Computed values

PBEsol on HSE06 geometries gives Ge replacing N in 2H-aluminium nitride (charge +1, spin 1, about Cs symmetry, nucleus: Al with 4 N at 1.86 to 1.93 Å, 4.71 Å from the atom with the most spin, mean of 2 alike) (remark: the isotropic part lacks core polarization) a ²⁷Al Fermi contact coupling A_iso of 6.89 MHz and an axial part b of the aluminum-27 hyperfine interaction (A∥ = A_iso + 2b) of 1.07 MHz.
HSE06 predicts that C replacing O in alpha-aluminium oxide (charge 0, spin 1, about C2 symmetry, nucleus: Al with 5 O at 1.86 to 1.99 Å and 1 C at 1.94 Å, 1.94 Å from the atom with the most spin, mean of 2 alike) (remark: the isotropic part lacks core polarization) has a ²⁷Al Fermi contact coupling A_iso of 3.11 MHz and an axial part b of the aluminum-27 hyperfine interaction (A∥ = A_iso + 2b) of 3.54 MHz.